compound & symmetry & functional & calculated widest band gap in the vicinity of the Fermi level [eV] & calculated HOMO-LUMO energy gap ΔEHL [eV] & experiment \\
\hline
GeSe2 & I-42d & HSE06@PBE & 2.449 & 2.449 & GeSe2 (amorphous): optical gap = 2.2 eV (optical absorption) \\